Calculations on SnHgAs2 (No. 122) (temperature: 300) with Boltzmann equation in PBEsol yield a mean frequency-normalised phonon broadening at 300 K from Boltzmann transport with the PBEsol functional of 2.01 % and a relative contribution of phonon coherences to the lattice thermal conductivity at 300 K (BTE, PBEsol) of 5.56 %.
With Boltzmann equation in PBEsol, we obtain for Mo2Zn3O9 (No. 11) (temperature: 300) a mean frequency-normalised phonon broadening at 300 K from Boltzmann transport with the PBEsol functional of 10.70 %.
With Boltzmann equation in PBEsol, we obtain for AuCdCuSiTe4 (No. 82) (temperature: 300) a mean frequency-normalised phonon broadening at 300 K from Boltzmann transport with the PBEsol functional of 4.12 % and a relative contribution of phonon coherences to the lattice thermal conductivity at 300 K (BTE, PBEsol) of 8.16 %.
Calculations on YAG (YAG) (temperature: 300) with Boltzmann equation in PBEsol yield a mean frequency-normalised phonon broadening at 300 K from Boltzmann transport with the PBEsol functional of 1.35 %.
Calculations on Cu6GdO8I (No. 225) (temperature: 300) with Boltzmann equation in PBEsol yield a mean frequency-normalised phonon broadening at 300 K from Boltzmann transport with the PBEsol functional of 1.10 % and a relative contribution of phonon coherences to the lattice thermal conductivity at 300 K (BTE, PBEsol) of 3.00 %.
Calculations on Ba3SiO5 (tribarium silicate) (No. 140) (temperature: 300) with Boltzmann equation in PBEsol yield a mean frequency-normalised phonon broadening at 300 K from Boltzmann transport with the PBEsol functional of 8.24 %.
With Boltzmann equation in PBEsol, we obtain for SrNa6Br8 (No. 225) (temperature: 300, grain: 20) a mean frequency-normalised phonon broadening at 300 K from Boltzmann transport with the PBEsol functional of 8.86 %.
With Boltzmann equation in PBEsol, we obtain for AuK2Sb (No. 63) (temperature: 300) a mean frequency-normalised phonon broadening at 300 K from Boltzmann transport with the PBEsol functional of 12.00 %.
Calculations on garnet-type Sc2Sr3Ge3O12 (temperature: 300, grain: 20) with Boltzmann equation in PBEsol yield a mean frequency-normalised phonon broadening at 300 K from Boltzmann transport with the PBEsol functional of 1.43 %.
Calculations on NiCa2TeO6 (No. 14) (temperature: 300) with Boltzmann equation in PBEsol yield a mean frequency-normalised phonon broadening at 300 K from Boltzmann transport with the PBEsol functional of 2.29 % and a relative contribution of phonon coherences to the lattice thermal conductivity at 300 K (BTE, PBEsol) of 10.50 %.
Calculations on SnCdCu2SeS3 (No. 8) (temperature: 300) with Boltzmann equation in PBEsol yield a mean frequency-normalised phonon broadening at 300 K from Boltzmann transport with the PBEsol functional of 2.75 % and a relative contribution of phonon coherences to the lattice thermal conductivity at 300 K (BTE, PBEsol) of 1.71 %.
Calculations on Cs2SnF6 (cesium hexafluorostannate) (No. 164) (temperature: 300) with Boltzmann equation in PBEsol yield a mean frequency-normalised phonon broadening at 300 K from Boltzmann transport with the PBEsol functional of 12.87 %.